Calculated properties

r2SCAN-D4/SMD//B3LYP-D4 with no outer waters gives the aqueous conversion of [ZnCl(OH)(H2O)2] (distorted tetrahedral, singlet) to [ZnCl(OH)(H2O)3] (trigonal bipyramidal, singlet) (equation balanced using liquid H2O) (remark: not checked against measurements) a standard free energy change ΔG° at 25 °C of 9.4 kJ/mol.
r2SCAN+rVV10 predicts that an N atom (in C9H24HfN3; bonded to 2 C and Hf) of the adsorbed product of the step O-H* + Hf(NEtMe)4 → O-Hf(NEtMe)3* + HNEtMe on hydroxylated (-111) face of monoclinic-phase HfO2 bearing 2.3 terminal and 2.3 bridging OH groups per square nanometer (coverage 0.76 × 10¹⁴ cm⁻²) (remark: the product may have lower forms) has a shortest N–C bond length of 1.45 Å, a longest N–C bond of 1.46 Å, a r(N-Hf) of 2.06 Å and a height above the topmost non-hydrogen atom of the adsorbate-free surface of 2.9 Å.
r2SCAN+rVV10//rev-vdW-DF2 predicts that the reaction CH2CHCHCH2O* → CH2CHCHCHO* + H* on Ru(0001) (remark: not checked against measurements) has a ΔE of reaction with adsorbates at infinite separation of -0.54 eV.
vdW-DF2 gives MeOH adsorbed on Ir(111), with a quarter layer of O in fcc hollows (2×2) (molecular adsorption, coverage 0.98 nm⁻²) (remark: not checked against measurements) an adsorbate binding energy Eb (more negative = stronger binding) of -0.66 eV.
HSE predicts that interstitial Mo in wurtzite GaN (P63mc) (in its lowest form at each charge) (remark: not checked against measurements) has a lowest of the three principal elastic dipole components, charge +3, Fermi level pinned to the VBM (positive = lattice dilation) of 15.9 eV, an intermediate principal component of the defect elastic dipole in charge state +3, Fermi energy at the valence-band maximum, positive for a defect that expands the host of 26.6 eV and a most positive principal value of the elastic dipole tensor for charge state +3, Fermi level pinned at the VBM (positive for an expansive defect) of 28.0 eV.
r²SCAN gives an In atom (with a share of the trapped electrons; neighbours O at 2.15, 2.15 and 2.38 Å; nearest metal In at 3.22 Å; 2.46 Å from the defect) at an O vacancy holding one H (charge -1; as H on metal; the missing O was bonded to 2 In and 1 Ga; nearest metals Ga at 1.9 Å, In at 2.2 Å, In at 2.5 Å, In at 3.5 Å and In at 3.7 Å) in amorphous oxide with a metal composition of In:Ga:Zn = 3:1:1 (remark: a learned potential made the glass; it may ionize in a larger cell; metals trap two of the electrons, and in HSE06 such forms are almost never as stable as charge +1) a defect-induced increase in the s-electron population of the atom's sphere of 0.29.
HSE06 on r2SCAN geometries predicts that an In atom (bonded to 4 O and 1 H; to 5 O without the defect; 1.97 Å from the defect) at interstitial H (charge -1; as H on metal; nearest metals In at 1.8 Å, In at 2.0 Å, Ga at 2.4 Å, In at 2.9 Å and In at 3.5 Å) in amorphous In-Ga oxide (In:Ga = 3:1) (remark: such values missed their lab check, which had only other elements; a learned potential made the glass; usually not the lowest form at this charge; includes a lasting rearrangement of the glass) has a ¹¹⁵In nuclear quadrupole coupling constant (C_Q) of 382 MHz.
rev-vdW-DF2//r2SCAN+rVV10 predicts that the reaction Sn(NMe2)2* + 2 F* → Sn vacancy + SnF2(NMe2)2(g) at a top Sn atom (originally bonded to 6 F) on SnF4(001) (1.65 nm² cell) (remark: not checked against measurements; a state may be metastable) has a desorption energy of the volatile etch product of 3.75 eV.
r²SCAN predicts that Fe replacing Zr at the I2 fault, (0001) plane, in zirconium (P6_3/mmc, no. 194) has a magnetic moment of Fe at the site nearest the fault plane of 3.14 μB and a μ(Fe) far from the fault of 3.18 μB.
ωB97M-V//ωB97X-D3(BJ) predicts that gaseous TiF2(NH3) (name: amminedifluorotitanium) has a spin multiplicity of the ground state of 3.
B2GP-PLYP-D3(BJ)//ωB97X-D3(BJ) predicts that the WBr2 + Cl channel of gas-phase WClBr2 dissociation (remark: not checked against measurements) has a bond dissociation energy (BDE) at 0 K of 4.50 eV.
PBE0-D3(BJ)//ωB97X-D3(BJ) predicts that the gas-phase dissociative ionization e⁻ + BMe2(OSiH3) → BMe2⁺ + SiH3O + 2 e⁻ (remark: not checked against measurements) has a thermodynamic threshold energy at 0 K of 12.28 eV.
rev-vdW-DF2 on r2SCAN+rVV10 geometries gives the reaction Si-O + HCl → Si-Cl + H-O of one molecule with one Si-O bond in a-SiO2 (at a typical Si–O–Si linkage of 142°, breaking bond 1.62 Å, target Si bonded to 4 O, leaving O to 2 Si) (remark: the same calculation in r2SCAN+rVV10 missed its lab check on reaction energies; a learned potential made the glass) a ΔrE relative to the infinitely separated molecule and glass, negative if exoergic of 1.06 eV.
r²SCAN predicts that a Zn atom (bonded to 4 O; 3.25 Å from the defect) at an O vacancy holding one H (charge -1; as H on metal; the missing O was bonded to 2 In, 1 Ga and 1 Zn; nearest metals Ga at 1.9 Å, Zn at 1.9 Å, In at 2.1 Å, In at 2.3 Å and In at 3.7 Å) in amorphous oxide with a metal composition of In:Ga:Zn = 3:1:2 (remark: not checked against measurements; a learned potential made the glass; metals trap two of the electrons, and in HSE06 such forms are almost never as stable as charge +1; without the cell's charged background, about 0.2 eV higher per unit of positive charge; with the core hole its sign may differ) has an initial-state Zn 1s core-level binding energy shift relative to the Zn average in the defect-free film of 0.03 eV and an initial-state Zn 1s core-level binding energy shift relative to the same atom in the defect-free structure of 0.14 eV.
RPBE-D3//r2SCAN+rVV10 gives H2O2 on mono-F-terminated Si(100)-(2×1), both dimer atoms carrying one F each (coverage 0.85 per nm², reacted: split into 2 × OH (on Si), 1 O-O bond opened) (remark: not checked against measurements; other products may be lower) a reactive adsorption energy from the gas (negative if exothermic) of -5.21 eV.
r2SCAN+rVV10 predicts that an N atom (bonded to 3 F, and to Mo of the surface) of intact adsorbed NF3 on bare (110)-oriented molybdenum surface (coverage 0.89 × 10¹⁴ cm⁻²) (remark: at best metastable, as a reacted form is lower) has a shortest N–F bond length of 1.39 Å, a longest N–F bond of 1.41 Å, a N–Mo bond length to the surface of 2.29 Å and a height above the topmost non-hydrogen atom of the adsorbate-free surface of 2.4 Å.